When interstitial arsenic diffusion in diamond cubic Si (path: the lowest for long-range travel, charge -1) is calculated with r2SCAN meta-GGA (remark: a rival form or path lies close; it may have changed its form; this method missed its lab check), the minimum hopping barrier among orientations at ε_biaxial = -2% in the (001) plane is 0.238 eV.